Simulation summary

r²SCAN+rVV10 run on monoclinic Pt2SnBi3 (Pm) finished: mean Bader atomic volume of platinum = 24.4 Å^3, mean Bader atomic volume of tin = 23.0 Å^3, mean Bader atomic volume of bismuth = 27.1 Å^3